Relaxed structures from a DFT study of the reaction H2(g) + CH3* → H* + CH4(g) (exchange with a surface group; the molecule's H atom bonds to the surface group's C atom, and the rest of the molecule stays on the surface) at a surface Ga atom on otherwise clean GaSb(110)

They can include metastable forms and reference structures, such as a clean host or a free molecule. Learned potentials proposed many of the starting structures, and made any amorphous part.

A slab (CGa30H18Sb30), relaxed in r2SCAN+rVV10 with the first 24 atoms held:
79
Lattice="12.9505 0 0 0 12.2098 0 0 0 25" pbc="T T F"
H 2.158 3.586 6
H 6.475 3.586 6
H 10.792 3.586 6
H 2.158 9.691 6
H 6.475 9.691 6
H 10.792 9.691 6
H 0 0.906 6.123
H 4.317 0.906 6.123
H 8.634 0.906 6.123
H 0 7.011 6.123
H 4.317 7.011 6.123
H 8.634 7.011 6.123
Ga 0 0 7.404
Ga 4.317 0 7.404
Ga 8.634 0 7.404
Sb 2.158 4.579 7.404
Sb 6.475 4.579 7.404
Sb 10.792 4.579 7.404
Ga 0 6.105 7.404
Ga 4.317 6.105 7.404
Ga 8.634 6.105 7.404
Sb 2.158 10.684 7.404
Sb 6.475 10.684 7.404
Sb 10.792 10.684 7.404
Ga 2.16 2.959 9.498
Ga 6.475 2.974 9.518
Ga 10.791 2.97 9.52
Ga 2.168 9.076 9.519
Ga 6.472 9.073 9.515
Ga 10.789 9.076 9.515
Sb 4.321 1.44 9.578
Sb 8.631 1.448 9.571
Sb 12.949 1.44 9.58
Sb 4.318 7.543 9.589
Sb 0.003 7.559 9.569
Sb 8.633 7.551 9.577
Sb 2.166 4.491 11.66
Sb 6.475 4.48 11.702
Sb 10.789 4.484 11.707
Ga 4.329 6.023 11.738
Ga 8.628 6.016 11.712
Ga 12.947 6.01 11.69
Sb 2.164 10.563 11.723
Sb 6.484 10.572 11.708
Sb 10.781 10.584 11.702
Ga 0.002 12.099 11.707
Ga 4.323 12.099 11.703
Ga 8.63 12.124 11.701
Sb 4.354 1.455 13.842
Sb 8.622 1.479 13.838
Sb 12.942 1.461 13.848
Ga 2.176 2.941 13.802
Sb 12.945 7.598 13.818
Ga 10.789 3.008 13.927
Ga 6.479 3.052 13.949
Sb 4.34 7.486 13.924
Sb 8.618 7.547 13.874
Ga 2.221 9.074 13.948
Ga 6.444 9.089 13.927
Ga 10.764 9.108 13.922
Ga 12.778 5.637 15.514
Ga 4.316 11.666 15.525
Ga 8.635 11.685 15.509
Ga 12.948 11.663 15.517
Ga 8.594 5.551 15.583
Sb 2.229 4.609 15.873
Ga 4.56 6.053 16.162
Sb 6.47 4.225 16.306
Sb 10.757 4.24 16.317
Sb 2.154 10.387 16.279
Sb 6.484 10.392 16.267
Sb 10.785 10.383 16.272
H 1.981 3.503 17.149
H 8.316 7.621 17.651
H 3.527 7.81 17.74
C 4.361 7.111 17.815
H 8.57 7.042 18.048
H 5.278 7.676 17.995
H 4.192 6.438 18.658

A slab (CGa30H18Sb30), relaxed in r2SCAN+rVV10 with the first 24 atoms held:
79
Lattice="12.9505 0 0 0 12.2098 0 0 0 25" pbc="T T F"
H 2.158 3.586 6
H 6.475 3.586 6
H 10.792 3.586 6
H 2.158 9.691 6
H 6.475 9.691 6
H 10.792 9.691 6
H 0 0.906 6.122
H 4.317 0.906 6.122
H 8.634 0.906 6.122
H 0 7.011 6.122
H 4.317 7.011 6.122
H 8.634 7.011 6.122
Ga 0 0 7.404
Ga 4.317 0 7.404
Ga 8.634 0 7.404
Sb 2.158 4.579 7.404
Sb 6.475 4.579 7.404
Sb 10.792 4.579 7.404
Ga 0 6.105 7.404
Ga 4.317 6.105 7.404
Ga 8.634 6.105 7.404
Sb 2.158 10.684 7.404
Sb 6.475 10.684 7.404
Sb 10.792 10.684 7.404
Ga 2.16 2.958 9.497
Ga 6.474 2.973 9.518
Ga 10.791 2.969 9.519
Ga 2.168 9.076 9.519
Ga 6.471 9.072 9.514
Ga 10.789 9.075 9.515
Sb -0.001 1.44 9.58
Sb 4.321 1.439 9.579
Sb 8.631 1.447 9.571
Sb 4.318 7.542 9.588
Sb 0.003 7.558 9.569
Sb 8.632 7.551 9.576
Sb 2.166 4.49 11.659
Sb 6.475 4.48 11.703
Sb 10.789 4.484 11.704
Ga 4.329 6.023 11.738
Ga 8.628 6.015 11.712
Ga 12.948 6.009 11.69
Sb 2.164 10.563 11.723
Sb 6.483 10.57 11.706
Sb 10.78 10.584 11.701
Ga 0.002 12.097 11.706
Ga 4.324 12.099 11.706
Ga 8.628 12.122 11.701
Sb 4.355 1.455 13.847
Sb 8.62 1.476 13.84
Sb 12.942 1.458 13.846
Ga 2.175 2.938 13.801
Sb 12.946 7.596 13.818
Ga 10.787 3.002 13.92
Sb 4.338 7.486 13.924
Sb 8.618 7.548 13.875
Ga 2.22 9.073 13.948
Ga 6.442 9.087 13.925
Ga 10.766 9.106 13.92
Ga 6.481 3.054 13.951
Ga 12.774 5.633 15.514
Ga 4.322 11.664 15.533
Ga 8.635 11.68 15.511
Ga 12.948 11.663 15.518
Ga 8.594 5.545 15.574
Sb 2.223 4.602 15.871
Ga 4.548 6.052 16.162
Sb 6.468 4.235 16.313
Sb 10.751 4.234 16.311
Sb 2.154 10.387 16.278
Sb 6.487 10.382 16.268
Sb 10.787 10.38 16.27
H 1.976 3.495 17.147
C 4.322 7.11 17.812
H 3.432 7.738 17.757
H 5.192 7.752 17.961
H 4.233 6.434 18.664
H 3.975 10.441 19.343
H 4.654 10.317 19.62

A slab (CGa30H18Sb30), relaxed in r2SCAN+rVV10 with the first 24 atoms held:
79
Lattice="12.9505 0 0 0 12.2098 0 0 0 25" pbc="T T F"
H 2.158 3.586 6
H 6.475 3.586 6
H 10.792 3.586 6
H 2.158 9.691 6
H 6.475 9.691 6
H 10.792 9.691 6
H 0 0.906 6.123
H 4.317 0.906 6.123
H 8.634 0.906 6.123
H 0 7.011 6.123
H 4.317 7.011 6.123
H 8.634 7.011 6.123
Ga 0 0 7.404
Ga 4.317 0 7.404
Ga 8.634 0 7.404
Sb 2.158 4.579 7.404
Sb 6.475 4.579 7.404
Sb 10.792 4.579 7.404
Ga 0 6.105 7.404
Ga 4.317 6.105 7.404
Ga 8.634 6.105 7.404
Sb 2.158 10.684 7.404
Sb 6.475 10.684 7.404
Sb 10.792 10.684 7.404
Ga 2.16 2.959 9.497
Ga 6.474 2.974 9.518
Ga 10.791 2.971 9.52
Ga 2.168 9.077 9.52
Ga 6.471 9.072 9.514
Ga 10.789 9.076 9.515
Sb 4.321 1.44 9.578
Sb 8.631 1.448 9.571
Sb 12.949 1.441 9.579
Sb 4.317 7.542 9.589
Sb 0.003 7.558 9.569
Sb 8.633 7.551 9.576
Sb 2.166 4.49 11.659
Sb 6.475 4.481 11.703
Sb 10.789 4.485 11.707
Ga 4.328 6.023 11.739
Ga 8.629 6.016 11.712
Ga 12.948 6.011 11.691
Sb 2.163 10.566 11.723
Sb 6.484 10.57 11.706
Sb 10.779 10.584 11.702
Ga 0 12.098 11.705
Ga 4.325 12.098 11.703
Ga 8.628 12.124 11.701
Sb 4.356 1.455 13.842
Sb 8.619 1.479 13.839
Sb 12.938 1.459 13.845
Ga 2.174 2.933 13.798
Sb 12.945 7.598 13.817
Ga 10.785 3.007 13.927
Sb 4.336 7.488 13.924
Sb 8.619 7.548 13.876
Ga 2.218 9.077 13.948
Ga 6.443 9.087 13.925
Ga 10.765 9.11 13.923
Ga 6.48 3.056 13.952
Ga 12.779 5.642 15.521
Ga 4.325 11.665 15.525
Ga 8.633 11.683 15.508
Ga 12.946 11.665 15.517
Ga 8.594 5.547 15.576
Sb 2.227 4.595 15.862
Ga 4.541 6.053 16.161
Sb 6.465 4.239 16.312
Sb 10.752 4.239 16.315
Sb 2.156 10.396 16.278
Sb 6.486 10.383 16.268
Sb 10.785 10.385 16.273
H 1.98 3.498 17.147
H 0.401 7.578 17.576
C 4.296 7.103 17.814
H 3.392 7.711 17.759
H 12.887 7.143 17.968
H 5.153 7.762 17.963
H 4.221 6.424 18.666

A slab (CGa30H18Sb30), relaxed in r2SCAN+rVV10 with the first 24 atoms held:
79
Lattice="12.9505 0 0 0 12.2098 0 0 0 25" pbc="T T F"
H 2.158 3.586 6
H 6.475 3.586 6
H 10.792 3.586 6
H 2.158 9.691 6
H 6.475 9.691 6
H 10.792 9.691 6
H 0 0.906 6.123
H 4.317 0.906 6.123
H 8.634 0.906 6.123
H 0 7.011 6.123
H 4.317 7.011 6.123
H 8.634 7.011 6.123
Ga 0 0 7.404
Ga 4.317 0 7.404
Ga 8.634 0 7.404
Sb 2.158 4.579 7.404
Sb 6.475 4.579 7.404
Sb 10.792 4.579 7.404
Ga 0 6.105 7.404
Ga 4.317 6.105 7.404
Ga 8.634 6.105 7.404
Sb 2.158 10.684 7.404
Sb 6.475 10.684 7.404
Sb 10.792 10.684 7.404
Ga 2.159 2.962 9.499
Ga 6.473 2.974 9.518
Ga 10.792 2.971 9.521
Ga 2.167 9.078 9.52
Ga 6.473 9.074 9.515
Ga 10.788 9.077 9.516
Sb -0.001 1.44 9.579
Sb 4.318 1.441 9.578
Sb 8.631 1.45 9.571
Sb 4.318 7.546 9.587
Sb 0.001 7.559 9.57
Sb 8.633 7.551 9.577
Sb 2.166 4.493 11.659
Sb 6.474 4.483 11.701
Sb 10.787 4.486 11.707
Ga 4.329 6.026 11.737
Ga 8.627 6.019 11.714
Ga 12.947 6.012 11.692
Sb 2.162 10.567 11.724
Sb 6.482 10.573 11.706
Sb 10.779 10.584 11.703
Ga -0.001 12.1 11.706
Ga 4.323 12.101 11.704
Ga 8.628 12.125 11.701
Sb 4.354 1.459 13.843
Sb 8.618 1.482 13.839
Sb 12.939 1.461 13.845
Ga 2.173 2.938 13.799
Sb 12.946 7.597 13.819
Ga 10.784 3.008 13.926
Ga 6.479 3.059 13.949
Sb 4.335 7.487 13.923
Sb 8.617 7.55 13.878
Ga 2.219 9.078 13.948
Ga 6.442 9.088 13.923
Ga 10.766 9.109 13.922
Ga 12.776 5.645 15.528
Ga 0 11.666 15.517
Ga 4.326 11.67 15.526
Ga 8.638 11.687 15.508
Ga 8.59 5.55 15.58
Sb 2.223 4.597 15.866
Ga 4.533 6.052 16.162
Sb 6.46 4.241 16.31
Sb 10.749 4.239 16.316
Sb 2.159 10.394 16.281
Sb 6.49 10.391 16.265
Sb 10.787 10.387 16.272
H 1.982 3.497 17.15
H 0.36 7.59 17.617
C 4.313 7.12 17.806
H 3.371 7.668 17.794
H 5.132 7.837 17.885
H 12.927 7.075 18
H 4.336 6.461 18.677

A slab (Ga30H14Sb30), relaxed in r2SCAN+rVV10 with the first 24 atoms held:
74
Lattice="12.9505 0 0 0 12.2098 0 0 0 25" pbc="T T F"
H 2.158 3.586 6
H 6.475 3.586 6
H 10.792 3.586 6
H 2.158 9.691 6
H 6.475 9.691 6
H 10.792 9.691 6
H 0 0.906 6.123
H 4.317 0.906 6.123
H 8.634 0.906 6.123
H 0 7.011 6.123
H 4.317 7.011 6.123
H 8.634 7.011 6.123
Ga 0 0 7.404
Ga 4.317 0 7.404
Ga 8.634 0 7.404
Sb 2.158 4.579 7.404
Sb 6.475 4.579 7.404
Sb 10.792 4.579 7.404
Ga 0 6.105 7.404
Ga 4.317 6.105 7.404
Ga 8.634 6.105 7.404
Sb 2.158 10.684 7.404
Sb 6.475 10.684 7.404
Sb 10.792 10.684 7.404
Ga 2.16 2.955 9.493
Ga 6.472 2.973 9.518
Ga 10.797 2.969 9.516
Ga 2.161 9.077 9.52
Ga 6.486 9.079 9.517
Ga 10.779 9.078 9.516
Sb 0.001 1.435 9.582
Sb 4.32 1.436 9.582
Sb 8.634 1.456 9.567
Sb 8.633 7.541 9.582
Sb 4.322 7.558 9.573
Sb 12.947 7.561 9.571
Sb 2.158 4.492 11.654
Sb 6.488 4.477 11.706
Sb 10.78 4.474 11.704
Ga 4.334 6.004 11.693
Ga 8.636 6.024 11.728
Ga 12.931 6.003 11.687
Sb 2.16 10.569 11.723
Sb 6.498 10.585 11.706
Sb 10.772 10.583 11.707
Ga 4.327 12.099 11.714
Ga 8.636 12.148 11.707
Ga 12.942 12.097 11.713
Ga 2.157 2.899 13.768
Sb 4.359 7.589 13.822
Sb 12.908 7.589 13.819
Sb 4.36 1.457 13.855
Sb 8.635 1.494 13.863
Sb 12.907 1.454 13.855
Sb 8.633 7.448 13.923
Ga 6.563 9.091 13.918
Ga 10.703 9.088 13.918
Ga 6.485 3.063 13.97
Ga 10.783 3.06 13.968
Ga 2.156 9.084 13.954
Ga 4.333 11.65 15.518
Ga 8.635 11.679 15.526
Ga 12.941 11.65 15.522
Ga 4.606 5.663 15.557
Ga 12.674 5.662 15.554
Sb 2.162 4.609 15.83
Ga 8.636 5.943 16.114
Sb 10.697 4.239 16.349
Sb 2.162 10.378 16.283
Sb 6.488 10.361 16.273
Sb 10.782 10.365 16.272
Sb 6.575 4.235 16.354
H 2.148 3.511 17.131
H 8.633 6.926 17.328

A slab (Ga30H14Sb30), relaxed in r2SCAN+rVV10 with the first 24 atoms held:
74
Lattice="12.9505 0 0 0 12.2098 0 0 0 25" pbc="T T F"
H 2.158 3.586 6
H 6.475 3.586 6
H 10.792 3.586 6
H 2.158 9.691 6
H 6.475 9.691 6
H 10.792 9.691 6
H 0 0.906 6.123
H 4.317 0.906 6.123
H 8.634 0.906 6.123
H 0 7.011 6.123
H 4.317 7.011 6.123
H 8.634 7.011 6.123
Ga 0 0 7.404
Ga 4.317 0 7.404
Ga 8.634 0 7.404
Sb 2.158 4.579 7.404
Sb 6.475 4.579 7.404
Sb 10.792 4.579 7.404
Ga 0 6.105 7.404
Ga 4.317 6.105 7.404
Ga 8.634 6.105 7.404
Sb 2.158 10.684 7.404
Sb 6.475 10.684 7.404
Sb 10.792 10.684 7.404
Ga 2.159 2.959 9.497
Ga 6.474 2.974 9.519
Ga 10.792 2.97 9.519
Ga 2.167 9.079 9.521
Ga 6.472 9.075 9.516
Ga 10.789 9.079 9.517
Sb -0.001 1.44 9.58
Sb 4.32 1.441 9.579
Sb 8.631 1.45 9.57
Sb 4.318 7.545 9.584
Sb 0.003 7.559 9.57
Sb 8.633 7.552 9.577
Sb 2.166 4.488 11.661
Sb 6.477 4.477 11.704
Sb 10.789 4.479 11.707
Ga 4.33 6.018 11.724
Ga 8.63 6.013 11.71
Ga 12.946 6.006 11.688
Sb 2.162 10.571 11.722
Sb 6.484 10.579 11.705
Sb 10.779 10.591 11.702
Ga 0.001 12.105 11.71
Ga 4.323 12.106 11.71
Ga 8.628 12.132 11.705
Ga 2.177 2.943 13.81
Sb 12.941 7.599 13.812
Sb 4.355 1.459 13.855
Sb 8.615 1.477 13.853
Sb 12.947 1.456 13.859
Ga 10.788 2.997 13.926
Sb 4.334 7.498 13.892
Sb 8.617 7.552 13.867
Ga 2.213 9.078 13.941
Ga 6.444 9.092 13.919
Ga 10.763 9.11 13.918
Ga 6.478 3.062 13.961
Ga 12.767 5.649 15.519
Ga 0.011 11.648 15.523
Ga 4.321 11.659 15.532
Ga 8.632 11.67 15.517
Ga 8.592 5.558 15.574
Sb 2.221 4.623 15.872
Ga 4.534 6.064 16.106
Sb 10.747 4.241 16.313
Sb 6.455 4.266 16.319
Sb 2.166 10.363 16.287
Sb 6.482 10.369 16.271
Sb 10.79 10.375 16.272
H 2.003 3.53 17.164
H 4.32 6.97 17.354
